Calculated properties

compound  symmetry  system  method  result  observed
dimagnesium silicate  P-3m1, #164  -  DFT (r2SCAN)  min. optical phonon freq. at Γ (imag. as negative) 154.3 1/cm; orientation-averaged phonon thermal conductivity at room temperature 9.188 W/mK; 300 K lattice thermal conductivity (LTC) transverse to the c axis 6.306 W/mK; lattice thermal conductivity κL along c at room temperature 14.95 W/mK; directionally averaged lattice thermal conductivity at room temperature without isotope scattering 9.371 W/mK  Mg2SiO4 (forsterite, Pnma): thermal conductivity 3.3 W/(m K) (ceramic), thermal conductivity 5.12 W/(m K) (average over directions)
BiTeF  P3m1, #156  +1.6% uniaxial strain along [11-20], other dimensions held  r²SCAN+D3(BJ)  min. optical phonon freq. at Γ (imag. as negative) 61.85 1/cm  -
L12 TaRh3  -  +1.2% uniaxial strain along [001]  DFT-PBEsol  min. optical phonon freq. at Γ (imag. as negative) 124.3 1/cm  -
ZnCo3Ge2  P6/mmm  -  DFT-PBEsol  min. optical phonon freq. at Γ (imag. as negative) 84.56 1/cm  -
CaMgAu2  P4/mmm, #123  +2.4% shear strain between [100] and [001]  vdW-DF  min. optical phonon freq. at Γ (imag. as negative) 57.83 1/cm  -
Ti3S5Te  P31m, #157  -  rVV10  min. optical phonon freq. at Γ (imag. as negative) 93.72 1/cm  -
Cd2Mg2SSe3  P3m1, #156  -  PET-OMAD-S (machine-learned potential)  min. optical phonon freq. at Γ (imag. as negative) 29.86 1/cm; orientation-averaged phonon thermal conductivity at room temperature 4.851 W/mK; 300 K lattice thermal conductivity (LTC) transverse to the c axis 5.659 W/mK; lattice thermal conductivity κL along c at room temperature 3.234 W/mK; directionally averaged lattice thermal conductivity at room temperature without isotope scattering 4.975 W/mK  -
NbV5  Cmmm, #65  -  DFT-PBEsol  min. optical phonon freq. at Γ (imag. as negative) 138.2 1/cm; e-ph coupling constant 1.342; 300 K electron mean free path 1.534 nm  -
SbSe  P-3m1  -  rVV10  min. optical phonon freq. at Γ (imag. as negative) 19.00 1/cm  -
Na3H2At  I4/mmm  +2% biaxial strain in the (001) plane  DFT-PBEsol  min. optical phonon freq. at Γ (imag. as negative) 61.62 1/cm; direction-averaged optical dielectric constant 3.821; mean long-wavelength refractive index 1.955; birefringence (ne − no) 0.017  -
SrPbSO6  P312, #149  on the lattice of CaPbSO6  hybrid DFT (HSE06)  min. optical phonon freq. at Γ (imag. as negative) 22.66 1/cm  -
Ba4PbO5  I4, #79  -  SevenNet-l3i5 (machine-learned potential)  min. optical phonon freq. at Γ (imag. as negative) -85.84 1/cm  -
Y4Al2O  I4/mmm, #139  -  DFT-PBEsol  min. optical phonon freq. at Γ (imag. as negative) 88.68 1/cm  -
Hf2Zr2As  P-3m1, #164  -  HSEsol  min. optical phonon freq. at Γ (imag. as negative) 73.31 1/cm  -
Cs2Na2OAt2  I4/mmm, #139  -  r²SCAN+D3(BJ)  min. optical phonon freq. at Γ (imag. as negative) -65.00 1/cm; direction-averaged optical dielectric constant 3.442; mean long-wavelength refractive index 1.855  -
Cs2Ca2AsP  P4mm, #99  -  PET-OMAD-S (machine-learned potential)  min. optical phonon freq. at Γ (imag. as negative) 45.56 1/cm; orientation-averaged phonon thermal conductivity at room temperature 1.311 W/mK; 300 K lattice thermal conductivity (LTC) transverse to the c axis 1.643 W/mK; lattice thermal conductivity κL along c at room temperature 0.646 W/mK; directionally averaged lattice thermal conductivity at room temperature without isotope scattering 1.323 W/mK  -